Simulation summary

ordered NbMo0.5W0.5SSe3 (#6), 2/2 superlattice; GFN1-xTB (tight binding); cell volume per atom 18.0 Å³/atom
ordered Sn0.125Ge0.125Si0.75 (#156), 3/3 superlattice; PET-MAD-S 1.6 (machine-learned potential); cell volume per atom 22.1 Å³/atom